Calculated properties

Formula & Space group & Theory & Remark & Result \\
\hline
cubic V3PtN (vanadium platinum nitride) & No. 221 & BEEF-vdW & without LO-TO splitting & highest optical phonon frequency at Γ 696 1/cm \\
tetragonal selenium(IV) oxide (SeO2) & No. 136 & optB88-vdW & - & bulk modulus B 140 GPa \\